ordered AgAl0.25In0.75Te2 (space group C2, no. 5) by RPBE → mean electron effective mass 0.06 m_e